Computed values

crystal & space group & system & functional & remark & ⁸⁹Y isotropic hyperfine coupling constant [MHz] & Y-89 axial HFCC b (A∥ = a_iso + 2b) [MHz] \\
\hline
cubic Y2O3 & Ia-3 & Hf on Y's site next to N on O's site, charge +1, spin 1/2, on the Y site with 6 O at a mean 2.28 Å, about C1 symmetry, nucleus: Y with 5 O at 2.21 to 2.31 Å and 1 N at 2.50 Å, 2.5 Å from the atom with the most spin & r2SCAN on HSE06 geometries & the isotropic part lacks core polarization & -16.5 & -6.13 \\